DFT results

Formula	Case	Method	Remark	Quadrupole coupling C_Q of ¹⁷O [MHz]	Field-gradient asymmetry η
reduced-density amorphous InGaZnO4 (ρ = 5.24 g cm⁻³)	O atom (bonded to 1 In, 1 Ga and 1 Zn; 3.69 Å from the defect) at interstitial H (charge -1; as H on metal; nearest metals In at 1.8 Å, In at 2.9 Å, Zn at 3.3 Å, In at 3.4 Å and Zn at 3.5 Å)	r²SCAN	such values missed their lab check; a learned potential made the glass; usually not the lowest form at this charge	4.44	0.28